hawleyite (cadmium sulfide), Ru interstitial defect
functional: r²SCAN with HSE06 band edges
remark: a lower state may be missing; a further charge may be stable; a charge may not be stable
highest stable charge: 3 e

Al7BN8 (space group Cm), Be on B's site, an ordered alloy
functional: DD-RSH-CAM
remark: a lower state may be missing; a charge may not be stable; a further charge may be stable; this method missed its lab check
highest stable charge: 1 e

2H-tungsten diselenide (space group P63/mmc, no. 194), Ce incorporated on the W sublattice
functional: HSE06
remark: not checked against measurements
highest stable charge: 0.00 e
lowest stable charge: -2 e

alpha-aluminum fluoride (space group R-3c, no. 167), Sn incorporated on the Al sublattice
functional: DD-RSH-CAM
remark: this method missed its lab check
highest stable charge: 1 e
lowest stable charge: -1 e

c-boron nitride, Cl interstitial defect
functional: HSE06
remark: a lower state may be missing; a charge may not be stable; a further charge may be stable; this method missed its lab check
highest stable charge: 1 e

zinc-blende InAs (space group F-43m), interstitial Mn
functional: r²SCAN+rVV10 with HSE06 band edges
remark: a lower state may be missing; a further charge may be stable; this method missed its lab check
highest stable charge: 2 e
lowest stable charge: 1 e

α-Ga2O3 (space group R-3c), interstitial K
functional: HSE06
remark: a lower state may be missing; this method missed its lab check
highest stable charge: 1 e
lowest stable charge: 0.00 e

o-hafnium oxide (space group Pca21, no. 29), Al incorporated on the Hf sublattice
functional: HSE06
remark: not checked against measurements
highest stable charge: 1 e
lowest stable charge: -1 e

HZO (HfZrO4) (space group Cmmm, no. 65), Cr interstitial defect
functional: DD-RSH-CAM
remark: a lower state may be missing; a further charge may be stable; this method missed its lab check
highest stable charge: 4 e
lowest stable charge: 0.00 e

rhombohedral yttrium oxyfluoride, S incorporated on the O sublattice
functional: HSE06
remark: a further charge may be stable
highest stable charge: 6 e

zinc-blende InP (space group F-43m), Re on In's site
functional: r²SCAN+rVV10 with HSE06 band edges
remark: a charge may not be stable
highest stable charge: 2 e

HfSiO4 (space group I41/amd), S on O's site
functional: HSE06
remark: a further charge may be stable
highest stable charge: 4 e
lowest stable charge: -2 e

GeSi3 (space group P-4m2, no. 115), P incorporated on the Si sublattice, chemically ordered alloy, 1c position with a first shell of 4 Si at a mean radius of 2.36 Å
functional: DD-RSH-CAM
remark: a further charge may be stable; this method missed its lab check
highest stable charge: 1 e
lowest stable charge: 0.00 e

2H-MoTe2 (space group P63/mmc), Ta on Mo's site
functional: r²SCAN+rVV10 with HSE06 band edges
remark: this method missed its lab check
highest stable charge: 0.00 e
lowest stable charge: -1 e

wurtzite GaN (space group P63mc), interstitial Ag
functional: HSE06
remark: a lower state may be missing; a charge may not be stable; a further charge may be stable; this method missed its lab check
highest stable charge: 1 e

B-niobium pentoxide (space group C2/c, no. 15), C interstitial defect
functional: HSE06
remark: a further charge may be stable; a lower state may be missing; this method missed its lab check
highest stable charge: 4 e
lowest stable charge: 0.00 e

rutile tin dioxide (space group P42/mnm, no. 136), Ba incorporated on the Sn sublattice
functional: r²SCAN with HSE06 band edges
highest stable charge: 2 e
lowest stable charge: -2 e

YAG (YAG) (space group Ia-3d, no. 230), Ti interstitial defect
functional: HSE06
remark: a lower state may be missing; a further charge may be stable; this method missed its lab check
highest stable charge: 4 e

β-molybdenum disilicide, Cr interstitial defect
functional: r²SCAN with HSE06 band edges
remark: a lower state may be missing; a charge may not be stable; this method missed its lab check
highest stable charge: 2 e
lowest stable charge: -2 e

trigonal tellurium, Si interstitial defect
functional: r²SCAN+rVV10 with HSE06 band edges
remark: a lower state may be missing; a charge may not be stable; a further charge may be stable; this method missed its lab check
highest stable charge: 2 e

3R-MoS2 (space group R3m), Zn on Mo's site
functional: HSE06
highest stable charge: 0.00 e

sellaite (magnesium fluoride), O incorporated on the F sublattice
functional: r²SCAN with HSE06 band edges
remark: the carriers may be the host's own; a charge may not be stable; this method missed its lab check
highest stable charge: 1 e

tetragonal perovskite lead titanate, W incorporated on the Ti sublattice
functional: r²SCAN with HSE06 band edges
remark: a further charge may be stable
highest stable charge: 2 e
lowest stable charge: 1 e

diamond-cubic Ge (space group Fd-3m), Er on Ge's site
functional: DD-RSH-CAM
remark: this method missed its lab check
highest stable charge: 0.00 e
lowest stable charge: -1 e